First-principles data

Calculations on a Si monovacancy near the SiO2/Si(001) interface (model 2) (2.7 Å into the Si from interface 1) with TASK (remark: one site in one model; one charge is only metastable; includes a wider rearrangement of the stack; the same calculation in HSE06 missed its lab check) yield a (+1/0) charge transition level above the Si VBM of -0.12 eV and a (-1/-2) charge transition level above the Si VBM of 1.05 eV.

Calculations on an O vacancy with added 2 H near the interface of HfO2/SiO2 on Si(001) (model 2) (0.0 Å into the Si from interface 1, the upper (001) face of Si against SiO2) with HISS (remark: one site in one model; a metastable level in HSE06; the same calculation in HSE06 missed its lab check) yield a (+2/+1) charge transition level above the Si VBM of 0.62 eV.

With HSE06, we obtain for substitutional W_Si near the interface of Si4O5N2 with an Si(001) substrate (1.4 Å into the amorphous Si4O5N2 from interface 2, at a site bonded to 1 N + 3 O) (remark: one site in one model; one charge is only metastable; includes a wider rearrangement of the stack; its rebonding leaves an atom further out short of a bond; this method missed its lab check) a (-1/-2) charge transition level above the Si VBM of 1.54 eV, a trap depth below the Si conduction band, -1/-2 transition of -0.42 eV, an Et − Ev (-1/-2), a-Si4O5N2 of 3.80 eV and a (-1/-2) charge transition level below the CBM of amorphous Si4O5N2 of 2.20 eV.

Calculations on V_N defect in the interface region of Si2N2O on Si(001) (1.4 Å into the amorphous Si2N2O from interface 1, at a site bonded to 3 Si) with HISS (remark: one site in one model; a metastable level in HSE06; includes a wider rearrangement of the stack; the same calculation in HSE06 missed its lab check) yield a (0/-1) charge transition level above the Si VBM of 1.25 eV.

With TASK, we obtain for interstitial H near the interface of Si3N4 on Si(001) (0.4 Å into the amorphous Si3N4 from interface 1, bonded to 1 N at charge +1, bonded to 1 Si at charge -1) (remark: one site in one model; its depth differs with its charge; the same calculation in HSE06 missed its lab check) a (+1/-1) charge transition level above the Si VBM of 0.66 eV.

With TASK, we obtain for interstitial oxygen near the HfO2/Si(001) heterointerface (0.6 Å into the Si from interface 2, the lower (001) face of Si against HfO2, bonded to 2 Si at charge 0, bonded to 1 Hf + 1 Si at charge -2) (remark: one site in one model; one charge is only metastable; includes a wider rearrangement of the stack; its rebonding leaves an atom further out short of a bond; the defect moves or rebonds away from this site; its depth differs with its charge; the same calculation in HSE06 missed its lab check) a (0/-1) charge transition level above the Si VBM of 1.77 eV.